{"formula": "Al4Cu4NiCoPt2Ta4", "sg": "I-42m", "xc": "HSE", "calculated energy band gap [eV]": 0.00}
{"formula": "ZnPt2Sc", "sg": "I-4m2", "xc": "r²SCAN+rVV10", "average DOS within approximately ±0.2 eV of the Fermi level [states/eV per atom]": 0.320, "mean Fermi velocity ⟨vF⟩ [10⁵ m/s]": 6.119}
{"formula": "PtFe4", "sg": "I4/m", "case": "Ga_Pt, 1 in 5", "xc": "GGA-PBEsol", "average DOS within approximately ±0.4 eV of the Fermi level [states/eV per atom]": 0.824, "spin polarisation of the electronic states near the Fermi level [%]": -23.58, "net spin magnetisation per cell [μB]": 52.79, "max. atomic spin moment ms [μB]": 2.651}
{"formula": "SnPt5", "sg": "Cmmm", "case": "neutral V_Pt (site 2 of 3), 36-atom cell", "xc": "HSE03", "average DOS within approximately ±0.4 eV of the Fermi level [states/eV per atom]": 0.607}
{"formula": "BaZrF6", "sg": "Cmme", "case": "(110) surface, 9.5 Å film", "xc": "r²SCAN+D3(BJ)-ATM", "E_surf [J/m2]": 0.46}
{"formula": "Zn2MgCd3Se5Te", "sg": "Cm", "xc": "MS0", "remark": "doubtful: it includes the strain energy of another functional's geometry", "formation enthalpy [eV atom⁻¹]": -0.72}
{"formula": "ZrHf2S4Se2", "case": "two-dimensional crystal", "xc": "GGA-PBEsol", "ionization potential (IP) [eV]": 6.00}
{"formula": "ZnAu3Y4", "sg": "P4/mmm", "xc": "vdW-DF-cx", "remark": "doubtful: it includes the strain energy of another functional's geometry", "formation enthalpy [eV atom⁻¹]": -0.76}
{"formula": "PdCo(10-10) surface", "sg": "P-3m1", "case": "4.6 Å film", "xc": "r²SCAN", "E_surf [J/m2]": 1.87}
{"formula": "ZnBeTe2", "sg": "Pmc21", "case": "neutral Zn_Te (site 1 of 2), 32-atom cell", "xc": "HSE", "remark": "doubtful: the result may have an error that comes from the set-up or the analysis", "max. atomic spin moment ms [μB]": 0.207}
{"formula": "β-B3Si", "case": "Pd_B (site 2 of 4), 1 in 24", "xc": "GAM", "remark": "doubtful: it includes the strain energy of another functional's geometry", "substitution energy E_sub [eV]": 4.47}
{"formula": "BaZn2AsSb", "sg": "P4/nmm", "xc": "mBEEF", "average DOS within approximately ±0.2 eV of the Fermi level [states/eV per atom]": 0.249}
{"formula": "Al3FeTi2", "sg": "P63/mmc", "case": "neutral Fe_Ti, 36-atom cell, from the pure elements", "xc": "GGA-PBEsol", "formation enthalpy [eV]": 1.01}
{"formula": "SnCa3(0001) surface", "sg": "P63/mmc", "case": "8.3 Å film", "xc": "HSE", "remark": "doubtful: it includes the strain energy of another functional's geometry", "E_surf [J/m2]": 0.66}
{"formula": "NaAuGe", "sg": "Imm2", "case": "Pd substituting for Au, 1 in 8", "xc": "r²SCAN+SOC", "remark": "doubtful: it includes the strain energy of another functional's geometry", "substitution energy E_sub [eV]": 0.08}
{"formula": "SnAu5", "sg": "R32", "case": "Ni_Sn, 1 in 4", "xc": "optB86b-vdW", "average DOS within approximately ±0.4 eV of the Fermi level [states/eV per atom]": 0.419}
{"formula": "Zn9Mg2Ca", "sg": "C2/m", "xc": "r²SCAN", "lattice parameter along the a axis [angstrom]": 9.067, "length of lattice vector b [angstrom]": 5.235, "c [angstrom]": 8.856}
{"formula": "Rh6IrSc", "sg": "Fm-3m", "case": "Lu_Sc, 1 in 4", "xc": "r²SCAN+SOC", "remark": "doubtful: it includes the strain energy of another functional's geometry", "substitution energy E_sub [eV]": 0.46}
{"formula": "WMoS3Te", "sg": "Pm", "case": "neutral Te-on-Mo antisite (next to 5 S and 1 Te), 24-atom cell, from the pure elements", "xc": "rev-vdW-DF2", "formation enthalpy [eV]": 5.76}
{"formula": "ZnAgAu2Sc2Mg2", "sg": "P-4m2", "case": "neutral V_Sc, 32-atom cell", "xc": "r²SCAN+SOC", "average DOS within approximately ±0.4 eV of the Fermi level [states/eV per atom]": 0.511}
{"formula": "NiAgCu2Al6", "sg": "Cm", "xc": "PET-OMat-S (machine-learned potential)", "lowest ω_opt(Γ) (< 0 if imaginary) [cm^-1]": 84.68}
{"formula": "PtRh4Ti5(110) surface", "sg": "P4/mmm", "case": "8.2 Å film", "xc": "HSE", "calculated energy band gap [eV]": 0.00}
{"formula": "CoMnV6", "sg": "P4/mmm", "case": "Ga_Co, 1 in 4", "xc": "r²SCAN+rVV10", "substitution energy E_sub [eV]": 0.17}
{"formula": "Bi2BaO4", "sg": "R-3m", "xc": "SevenNet-0+D3(BJ) (machine-learned potential)", "lowest ω_opt(Γ) (< 0 if imaginary) [cm^-1]": 37.27}